We ran DFT-r2SCAN on SnPb$_2$F$_6$ (space group Aem2, No. 39) and found that its electronic permittivity by r2SCAN is 3.45.
When SnCaLi$_2$S$_4$ (space group I$\bar{4}$2m, No. 121) is calculated with DFT-r2SCAN, the largest coupling of a longitudinal thickness vibration is 9.7 %, the largest longitudinal piezoelectric strain coefficient is 36.1 pC/N, the largest longitudinal piezoelectric stress coefficient is 0.85 C/m², the largest longitudinal piezoelectric voltage coefficient is 225.0 mV m/N, the hydrostatic piezoelectric coefficient is 0.0 pC/N and the largest piezoelectric shear coefficient is 147.7 pC/N.
We ran r2SCAN+rVV10 on InGaS2 (space group Pmn21) and found that its lowest optical vibration at Γ is 51 cm⁻¹ and its highest vibration at Γ, with the longitudinal shift is 378 cm⁻¹.
When Zr5Tc (space group C2/m) is calculated with DFT-r2SCAN, the net magnetic moment is 0.00 μB/atom.
When TlY$_2$Ge$_2$ (space group P4/mbm, No. 127) is calculated with DFT-r2SCAN, the width of the hyperbolic range of photon energy is 0.00 eV, the chroma C* is 4, the lightness L* is 78, the redness a* is 0.00, the yellowness b* is 4 and the least plasma energy over polarisations is 3.40 eV.
We ran r2SCAN with independent particles and G0W0's gap, where absorption reaches 1 per μm on MoNbAgO$_6$ (space group P2$_1$, No. 4) (gap: G0W0, wavelength: 589, thickness: 500) (remark: by direct transitions alone, 0.11 eV above the indirect gap) and found that its photon energy at which absorption reaches 1 per μm is 3.67 eV.
When Be$_2$PdRu$_2$ (space group I4/mmm, No. 139) is calculated with DFT-r2SCAN, the density is 9.50 g/cm³, the cohesive energy is 5.20 eV/atom and the states at Fermi level is 0.57 per eV per atom.
When ScPdCu4 (space group F-43m) is calculated with anisotropic Eliashberg theory in PBEsol, the superconducting temperature by anisotropic Eliashberg theory is 0.0 K.